Calculated properties

According to rVV10, monoclinic GeIBr (space group C2/m, #12) has a lowest optical phonon at the zone centre (negative if imaginary) of 44.29 cm⁻¹.
According to PBEsol, hexagonal LaNiCuSi (space group P6_3mc, #186) (at the lattice parameters of SrNiCuSi) has a resistivity at 300 K of 41 μΩ cm.
At the optPBE-vdW level, orthorhombic BSe (space group Fmm2, #42) shows a calculated band gap of 2.0 eV.
According to HSE06, cubic Ta3Ni (space group Pm-3n, #223) has a calculated band gap of 0.0 eV.
At the DD-RSH-CAM level, SrYScTe4 (space group P2/m) (+2.4% biaxial strain in the (001) plane, other dimensions held) shows a calculated band gap of 1.7 eV.
According to r2SCAN, monoclinic Zn3PdAg (space group C2/c, #15) (pressure: 7.5 GPa) has a lowest optical phonon at the zone centre (negative if imaginary) of 52.01 cm⁻¹.
At the HSE06+D3(BJ) level, cubic InS (space group F-43m, #216) (remark: doubtful: it includes the strain energy of another functional's geometry) shows a formation energy of -0.2 eV/atom. Experimentally, InS (Pnnm) has a formation enthalpy of -138.1 kJ/mol (298.15 K).
According to r2SCAN, rhombohedral ordered NaMg0.5Hg0.5F3 (space group R3, #146) (under uniaxial strain of +0.5% in the [1-100] direction) has a mean transverse strain of -0.195 %.
According to PET-OMAD-S (machine-learned potential), triclinic ordered MgSn0.75Ge0.25Sb2 (space group P1, #1) has a shear modulus (Hill average) of 15.17 GPa, a Young's modulus (Hill average) of 40.29 GPa, a Poisson's ratio (Hill average) of 0.328, a longitudinal speed of sound in a polycrystal of 3.570 km/s, a transverse speed of sound in a polycrystal of 1.806 km/s and an elastic Debye temperature of 187.0 K.
According to r2SCAN, tetragonal SrMgSb (space group I4/mmm, #139) has a lattice constant a of 4.609 Å, a lattice constant c of 16.79 Å, a density of 4.351 g/cm³, a mean distance to the nearest neighbour of 3.193 Å, a shortest distance from Sb to its first shell of neighbours of 3.122 Å and a longest distance from Sb to its first shell of neighbours of 3.474 Å.
According to WC, Au3Ag2 (space group C2/m) (at 4 GPa) has a density of states within about 0.2 eV of the Fermi level of 0.253 states/eV per atom.
At the TM level, monoclinic KYSe2 (space group C2/m, #12) shows a volume of 29 Å³/atom.
According to HSE06, Pb2MgSnTe4 (space group R3m) (+1% biaxial strain in the (11-20) plane) has a lowest optical phonon at the zone centre (negative if imaginary) of 34.64 cm⁻¹.
At the LDA level, tetragonal VCr2 (space group I4/mmm, #139) shows a formation energy of -0.1 eV/atom.
At the PBEsol level, Ag2AuTlTiS4 (space group P-42m) (remark: doubtful: the cell and its end members may not have kept one structure) shows an energy of mixing from Ag3TlTiS4 and Au3TlTiS4 in the P-43m structure of 0.140 meV/atom.
According to HSE12s, orthorhombic Si5C (space group Imm2, #44) (pressure: 1.5 GPa) has a volume of 16 Å³/atom.